Q: What does rev-vdW-DF2 on r2SCAN+rVV10 geometries give for the reaction Si-CH3 + H2 → Si-H + CH4 of one molecule with one Si-CH3 bond in hydrogenated amorphous silicon carbide (a-SiC:H, 42 at.% H, Si₄₀C₄₄H₆₀ cell) (lowest obtained in a survey of bonds of the same type) (remark: barely checked against measurements; the glass is a bond-switching model; probably about 0.2 eV too low, to judge by coupled cluster on molecules)?
A: The transition-state energy (relative to the free gas and the empty glass) is 2.54 eV.

Task: estimate the rev-vdW-DF2//r2SCAN+rVV10 result for the reaction AsH3(g) → AsH2* + H* (dissociative adsorption) at the two atoms of one dimer (bare Ge and bare Ge) on clean Si(001)-2×1 (2.36 nm² cell) (remark: r2SCAN+rVV10 missed its lab check on barriers).
Answer: transition-state energy (relative to the separated reactants) 0.01 eV and reverse barrier 1.56 eV

Task: estimate the HSE06-D3(BJ)//r2SCAN+rVV10 result for the reaction N-H* + HfCp2Cl2 → N-Hf(C5H5)2Cl* + HCl (HfCp2Cl2 = dichlorobis(cyclopentadienyl)hafnium) at a full inhibitor layer of acetic acid (bound by AcOH + NH2* → C2H3O2* + NH3; 4.3 per nm²) on a-Si₃N₄ with 4.3 NH₂/nm² and 4.3 NH/nm² (lateral cell area: 1.16 nm²) (remark: not checked against measurements; a higher saddle may lie on the way; a spectator ligand has slipped on or left its metal; its edge-sharing tetrahedra may be unusually reactive; one patch of a glass that a learned potential made; the slab has a lower form).
Answer: transition-state energy (relative to the separated reactants) 2.86 eV, activation barrier (from the adsorbed state) 3.82 eV and shift of the transition-state energy by the inhibitor (inhibited less uninhibited surface, each at its best site) 3.06 eV

Q: What does HSE06-D3(BJ)//r2SCAN+rVV10 give for the reaction O-H* + HfCp(NMe2)3 → O-Hf(C5H5)(NMe2)2* + HNMe2 (HfCp(NMe2)3 = (cyclopentadienyl)tris(dimethylamido)hafnium) at a full inhibitor layer of (dimethylamino)trimethylsilane (bound by SiMe3(NMe2) + H* → SiC3H9* + C2H7N; 2.5 per nm²) on amorphous HfO₂ surface with an OH density of 6.7 nm⁻² (lateral cell area: 1.19 nm²) (remark: not checked against measurements; a surface atom is drawn up, over an unknown barrier; an unconfirmed saddle; one patch of a glass that a learned potential made)?
A: The transition-state energy (relative to the separated reactants) is 1.21 eV, the activation barrier (from the adsorbed state) is 2.16 eV and the shift of the transition-state energy by the inhibitor (inhibited less uninhibited surface, each at its best site) is 2.96 eV.

Task: estimate the HSE06-D3(BJ)//r2SCAN+rVV10 result for the reaction O-[C8H11O2Si]* + MoCl5 → O-MoCl4* + [C8H11O2Si]Cl at a full inhibitor layer of trimethoxy(phenyl)silane (bound by SiPh(OMe)3 + H* → SiC8H11O2* + CH4O; 2.1 per nm²), less one molecule per cell, on amorphous SiO₂ surface with an OH density of 4.1 nm⁻² (lateral cell area: 1.45 nm²) (remark: not checked against measurements; one patch of a glass that a learned potential made; the reference layer relaxed to a lower form; the slab has a lower form).
Answer: transition-state energy (relative to the separated reactants) 1.32 eV, activation barrier (from the adsorbed state) 2.66 eV, reaction energy (from the separated reactants to the adsorbed products) -0.15 eV and reaction energy (from the separated reactants to the separated products) 0.28 eV

Task: estimate the r2SCAN+rVV10 result for the reaction Ru(EtCp)2 → C14H17Ru* + H* (by C-H scission; Ru(EtCp)2 = bis(ethylcyclopentadienyl)ruthenium) at a full inhibitor layer of trichloro(propyl)silane (bound by Si(nPr)Cl3 → SiC3H7Cl2* + Cl*; 2.0 per nm²), less one molecule per cell, on bare Cu(111) (1.48 nm² cell) (remark: not checked against measurements; an unconfirmed saddle; the inhibitors move aside, over an unknown barrier).
Answer: transition-state energy (relative to the separated reactants) 0.04 eV, activation barrier (from the adsorbed state) 1.32 eV and shift of the transition-state energy by the inhibitor (inhibited less uninhibited surface, each at its best site) 0.08 eV

Task: estimate the optB88-vdW//r2SCAN+rVV10 result for the reaction MoOF4 → MoOF4* (in which the surface's Si-H bond parts) on Si(100)-(2×1), with one H on each dimer atom (1.18 nm² cell) (remark: r2SCAN+rVV10 missed its lab check on barriers; a higher saddle may lie on the way; a spin crossing wasn't calculated; its electronic state is in doubt; the path was followed in a higher electronic state).
Answer: transition-state energy (relative to the separated reactants) 0.72 eV

Q: What does optB88-vdW//r2SCAN+rVV10 give for the reaction [C6H6N]* + GaMe3 → Me* + [C6H6N]GaMe2 (GaMe3 = trimethylgallium) at a full inhibitor layer of aniline (bound by aniline + OH* → C6H6N* + H2O; 4.5 per nm²), less one molecule per cell, on amorphous Al₂O₃ surface with an OH density of 7.2 nm⁻² (lateral cell area: 1.11 nm²) (remark: not checked against measurements; an unconfirmed saddle; one patch of a glass that a learned potential made; the slab has a lower form)?
A: The transition-state energy (relative to the separated reactants) is 0.25 eV and the activation barrier (from the adsorbed state) is 1.27 eV.

Task: estimate the r2SCAN+rVV10 result for the reaction Hf(NEtMe)4 → Hf(NEtMe)3* + NEtMe* (Hf(NEtMe)4 = tetrakis(ethylmethylamido)hafnium) at a full inhibitor layer of 3-hexyne (bound by hexyne → C6H9* + ½ H2; 3.4 per nm²) on bare tungsten(110) (lateral cell area: 1.48 nm²) (remark: not checked against measurements; from a constrained structure, not a true saddle).
Answer: transition-state energy (relative to the separated reactants) 4.90 eV, activation barrier (from the adsorbed state) 5.74 eV and shift of the transition-state energy by the inhibitor (inhibited less uninhibited surface, each at its best site) 8.16 eV

Q: What does optB88-vdW//r2SCAN+rVV10 give for the reaction [C2H2N3]* + Ru(EtCp)2 → EtCp* + [C2H2N3]Ru(EtCp)* (Ru(EtCp)2 = bis(ethylcyclopentadienyl)ruthenium) at a full inhibitor layer of 1,2,4-triazole (bound by triazole → C2H2N3* + ½ H2; 5.6 per nm²), less one molecule per cell, on TiN(100) (clean surface) (lateral cell area: 1.78 nm²) (remark: not checked against measurements; a lower path may exist; from a constrained structure, not a true saddle)?
A: The transition-state energy (relative to the separated reactants) is 4.65 eV and the activation barrier (from the adsorbed state) is 5.81 eV.

Task: estimate the PBE0-D3(BJ) on r2SCAN+rVV10 geometries result for the reaction Si-H + H2O → Si-OH + H2 of one molecule with one Si-H bond in a-Si:H (10% H, H₁₂Si₁₀₈ cell) (at one 1.49 Å bond picked as typical, with the attacked Si bonded to H at 1.49, H at 1.49, Si at 2.34 and Si at 2.36 Å, and the leaving H to 1 Si) (remark: barely checked against measurements; a learned potential made the glass; some cells of the glass have a lower form; probably about 0.2 eV too low, to judge by coupled cluster on molecules).
Answer: transition-state energy (relative to the free gas and the empty glass) 1.52 eV

Task: estimate the optB88-vdW//r2SCAN+rVV10 result for the reaction [C6H17N2Si]* + Hf(OtBu)4 → OtBu* + [C6H17N2Si]Hf(OtBu)3* (Hf(OtBu)4 = tetrakis(tert-butoxo)hafnium) at a full inhibitor layer of bis(dimethylamino)dimethylsilane (bound by SiMe2(NMe2)2 → SiC6H17N2* + ½ H2; 1.9 per nm²), less one molecule per cell, on bare ruthenium(0001) (lateral cell area: 1.57 nm²) (remark: not checked against measurements; from a constrained structure, not a true saddle).
Answer: transition-state energy (relative to the separated reactants) 1.53 eV and activation barrier (from the adsorbed state) 3.23 eV

Q: What does r2SCAN on r2SCAN+rVV10 geometries give for the reaction Al-O + H2O → Al-OH + H-O of one molecule with one Al-O bond in glassy Al₃O₃N (average of 2 typical bonds) (remark: barely checked against measurements; a learned potential made the glass; probably about 0.2 eV too low, to judge by coupled cluster on molecules; the search is unsure in glasses with a metal; many such bonds gave no path; the molecule may have easier ways to react; at some sites the attacked bond doesn't fully break; at some sites it includes a lasting rearrangement of the glass)?
A: The transition-state energy (relative to the free gas and the empty glass) is 1.82 eV.

Q: What does rev-vdW-DF2//r2SCAN+rVV10 give for the reaction [C4H7O]* + Mo(cht)(CO)3 → [C4H7O]Mo(cht)(CO)2* + CO (Mo(cht)(CO)3 = tricarbonyl(cycloheptatriene)molybdenum) at a full inhibitor layer of butanal (bound by butanal → C4H7O* + ½ H2; 5.9 per nm²), less one molecule per cell, on bare molybdenum(110) (lateral cell area: 1.54 nm²) (remark: not checked against measurements; a spectator ligand has slipped on or left its metal; an unconfirmed saddle)?
A: The transition-state energy (relative to the separated reactants) is 2.48 eV and the activation barrier (from the adsorbed state) is 3.02 eV.

Task: estimate the rev-vdW-DF2//r2SCAN+rVV10 result for the reaction O-[C6H11]* + MoCl5 → O-MoCl4* + [C6H11]Cl at a full inhibitor layer of 3-hexyne (bound by hexyne + H* → C6H11*; 2.7 per nm²) on amorphous TiO₂ surface with an OH density of 4.1 nm⁻² (lateral cell area: 1.46 nm²) (remark: not checked against measurements; an unconfirmed saddle; one patch of a glass that a learned potential made).
Answer: transition-state energy (relative to the separated reactants) 0.52 eV and activation barrier (from the adsorbed state) 1.18 eV

Task: estimate the rev-vdW-DF2 on r2SCAN+rVV10 geometries result for the reaction Si-O + HF → Si-F + H-O of one molecule with one Si-O bond in Si₃₂C₁₆O₄₈H₃₂ model of organosilicate glass (SiCOH) in which one bridge in four is CH₂ (one representative site, d(Si–O) = 1.63 Å, ∠Si–O–Si = 144°, attacked Si bound to 4 O, leaving O to 2 Si) (remark: barely checked against measurements; the glass is a bond-switching model; probably about 0.2 eV too low, to judge by coupled cluster on molecules; the highest of 2 saddles).
Answer: transition-state energy (relative to the free gas and the empty glass) 1.04 eV and activation barrier (from the molecule's lowest state beside the bond) 1.51 eV

Task: estimate the PBE0-D3(BJ) on r2SCAN+rVV10 geometries result for the reaction Si-O + HBr → Si-Br + H-O of one molecule with one Si-O bond in glassy Si₂N₂O (one representative site, d(Si–O) = 1.6 Å, ∠Si–O–Si = 145°, attacked Si bound to 3 O + 1 N, leaving O to 2 Si) (remark: barely checked against measurements; a learned potential made the glass; other bonds change too; probably about 0.2 eV too low, to judge by coupled cluster on molecules; the attacked bond doesn't fully break).
Answer: transition-state energy (relative to the free gas and the empty glass) 3.50 eV and activation barrier (from the molecule's lowest state beside the bond) 0.97 eV

Task: estimate the rev-vdW-DF2//r2SCAN+rVV10 result for the reaction [C5H7O2]* + Ru(EtCp)2 → EtCp* + [C5H7O2]Ru(EtCp)* (Ru(EtCp)2 = bis(ethylcyclopentadienyl)ruthenium) at a full inhibitor layer of acetylacetone (enol) (bound by Hacac + OH* → C5H7O2* + H2O; 3.1 per nm²), less one molecule per cell, on amorphous Ta₂O₅ surface with an OH density of 4.7 nm⁻² (lateral cell area: 1.27 nm²) (remark: not checked against measurements; a lower path may exist; from a constrained structure, not a true saddle; one patch of a glass that a learned potential made; the constraint may raise the top; the slab has a lower form).
Answer: transition-state energy (relative to the separated reactants) 3.35 eV and activation barrier (from the adsorbed state) 4.32 eV

Task: estimate the r2SCAN+rVV10 result for the reaction Si-Si + H2O → Si-OH + H-Si of one molecule with one Si-Si bond in SiOₓ glass (x = 1.5, simulated as Si₄₄O₆₆) (at a 2.33 Å bond chosen as representative, where the Si under attack is bound to 3 O and 1 Si and the departing Si to 1 O and 3 Si, the latter's back bonds at 104°, 108° and 114° to the bond) (remark: barely checked against measurements; the glass is a bond-switching model; other bonds change too; probably about 0.2 eV too low, to judge by coupled cluster on molecules; the highest of 2 saddles).
Answer: transition-state energy (relative to the free gas and the empty glass) 1.93 eV and activation barrier (from the molecule's lowest state beside the bond) 2.41 eV

Q: What does optB88-vdW//r2SCAN+rVV10 give for the reaction Mo(NMe2)4 → Mo(NMe2)3* + NMe2* (with further changes of bonds; Mo(NMe2)4 = tetrakis(dimethylamido)molybdenum) on hydroxylated m-ZrO₂(-111) with 4.5 × 10¹⁴ bridging OH/cm² (lateral cell area: 1.33 nm²) (remark: r2SCAN+rVV10 missed its lab check on barriers; a lower path may exist; its electronic state is in doubt)?
A: The transition-state energy (relative to the separated reactants) is -0.26 eV.

Task: estimate the r2SCAN+rVV10 result for the reaction Hf(NMe2)4 → Hf(NMe2)3* + NMe2* (Hf(NMe2)4 = tetrakis(dimethylamido)hafnium) at a full inhibitor layer of aniline (bound by aniline → C6H6N* + H*; 4.5 per nm²) on pristine C54-TiSi₂(001) (lateral cell area: 1.57 nm²) (remark: not checked against measurements; from a constrained structure, not a true saddle; other bonds change too; the slab has a lower form).
Answer: transition-state energy (relative to the separated reactants) 4.07 eV, activation barrier (from the adsorbed state) 4.72 eV and shift of the transition-state energy by the inhibitor (inhibited less uninhibited surface, each at its best site) 6.89 eV

Task: estimate the r2SCAN+rVV10 result for the reaction B-C + NH3 → B-NH2 + H-C of one molecule with one B-C bond in a-SiBCN containing 8 at.% H (Si₂₈B₂₄N₅₄C₈H₁₀ cell) (single typical site: bond length 1.57 Å, B under attack with 2 N and 1 C neighbors, departing C with 2 B and 2 Si neighbors at 108°, 113° and 114° to the bond) (remark: barely checked against measurements; the glass is a bond-switching model; this glass's gap and easiest reactions may be those of defects; probably about 0.2 eV too low, to judge by coupled cluster on molecules).
Answer: transition-state energy (relative to the free gas and the empty glass) 1.76 eV and activation barrier (from the molecule's lowest state beside the bond) 2.08 eV

Q: What does r2SCAN+rVV10 give for the reaction [C6H6N]* + HfCl4 → Cl* + [C6H6N]HfCl3 at a full inhibitor layer of aniline (bound by aniline + OH* → C6H6N* + H2O; 4.2 per nm²) on OH-covered Cu₂O(100) (5.6 bridging OH per nm²), a model for native Cu oxide (lateral cell area: 1.43 nm²) (remark: not checked against measurements; from a constrained structure, not a true saddle)?
A: The transition-state energy (relative to the separated reactants) is 0.87 eV and the activation barrier (from the adsorbed state) is 1.37 eV.